Computed values

Within DFT (r2SCAN), TaCu2LaBa2O8 (P4/mmm, #123) is found to have a ΔEf of -2.65 eV atom⁻¹.
Within r2SCAN+U, V4SrO9 (P4/n, #85) (remark: the magnetic order is undecided) is found to have a magnetization M of 0.00 μB per atom.
AlZn2O2N (Pca2_1, #29) was studied in r2SCAN+rVV10, where its magnetization M equals 0.00 μB per atom.
Within r2SCAN+rVV10, AgPrAs2 (Pnma, #62) is found to have a mass density of 7.54 g/cm^3, an energy relative to competing phases of -28 meV atom⁻¹ and a density of states at the Fermi level of 0.12 per eV per atom.
Within r2SCAN+rVV10, W2N3 (P63/mmc) is found to have a mass density of 12.23 g/cm^3, an energy relative to competing phases of 381 meV atom⁻¹, a cohesive energy (E_coh) of 6.46 eV atom⁻¹ and a density of states at the Fermi level of 0.37 per eV per atom.
Within r2SCAN+rVV10, Y5SiSe5 (C2/m, #12) is found to have a cell volume per atom of 26.0 Å^3/atom.
Within r2SCAN+rVV10, MgTeO4 (P2/c) is found to have a mass density of 5.48 g/cm^3, an energy relative to competing phases of -56 meV atom⁻¹ and a cohesive energy (E_coh) of 4.46 eV atom⁻¹.
Within r2SCANh, Ga3CuAs2Se2 (P-4m2, #115) is found to have a magnetization M of 0.00 μB per atom.
TaTe3 (Cmcm) was studied in r2SCAN+rVV10, where its ΔEf equals -0.32 eV atom⁻¹.
Within DFT (r2SCAN), PdBaSi(110) (P2_13, #198) is found to have a WF of 2.16 eV.
Fe47AlGe16 (I4/mmm) was studied in DFT (r2SCAN), where its ΔEf equals -0.07 eV atom⁻¹.
CaU2O6 (P-3m1) was studied in DFT (r2SCAN), where its ΔEf equals -3.56 eV atom⁻¹.